Simulation summary

- gaseous AsMe2(SMe), name: (methanethiolato)dimethylarsine: ωB97X-D3(BJ) Hirshfeld charge on the As atom 0.17 e, Hirshfeld charge on each methyl ligand -0.04 e, Hirshfeld charge on the methanethiolato ligand -0.10 e
- gaseous AsClBr⁻, singlet, anion of: bromochloroarsenic: ωB97X-D3(BJ) (remark: a ground state's spin is unsure) Hirshfeld charge on the As atom -0.32 e, Hirshfeld charge on the Cl atom -0.34 e, Hirshfeld charge on the Br atom -0.35 e
- gaseous AsBr2⁺, singlet, cation of: arsenic dibromide: ωB97X-D3(BJ) Hirshfeld charge on the As atom 0.61 e, Hirshfeld charge on each Br atom 0.19 e
- gaseous AsH(CF3), name: hydrido(trifluoromethyl)arsenic: ωB97X-D3(BJ) Hirshfeld charge on the As atom 0.15 e, Hirshfeld charge on the H atom -0.01 e, Hirshfeld charge on the trifluoromethyl ligand -0.14 e, Hirshfeld spin population on the As atom 0.91, Hirshfeld spin population on the H atom 0.02, Hirshfeld spin population on the trifluoromethyl ligand 0.07
- gaseous AsH(iPr)⁺, singlet, rearranged, cation of: hydrido(isopropyl)arsenic: ωB97X-D3(BJ) Hirshfeld charge on the As atom 0.52 e
- gaseous AsOF, name: fluorooxoarsenic: ωB97X-D3(BJ) Hirshfeld charge on the As atom 0.56 e, Hirshfeld charge on the O atom -0.35 e, Hirshfeld charge on the F atom -0.21 e
- gaseous AsFBr2⁺, doublet, cation of: dibromofluoroarsine: ωB97X-D3(BJ) Hirshfeld charge on the As atom 0.62 e, Hirshfeld charge on the F atom -0.08 e, Hirshfeld charge on each Br atom 0.23 e, Hirshfeld spin population on the As atom 0.44, Hirshfeld spin population on the F atom 0.08, Hirshfeld spin population on each Br atom 0.24
- gaseous As(OMe)⁻, doublet, anion of: methoxoarsenic: ωB97X-D3(BJ) Hirshfeld charge on the As atom -0.61 e, Hirshfeld charge on the methoxo ligand -0.39 e, Hirshfeld spin population on the As atom 0.89, Hirshfeld spin population on the methoxo ligand 0.11